First-principles data

With DD-PBE0 on HSE06 geometries, we obtain for the O_i-V_Si complex in diamond cubic Si in Fd-3m (charge +1, spin 1/2, about C2v symmetry, nucleus: Si with 4 Si at 2.35 to 2.38 Å, 3.63 Å from the atom with the most spin, mean of 2 alike) a local spin population from Voronoi analysis of 0.016 electrons.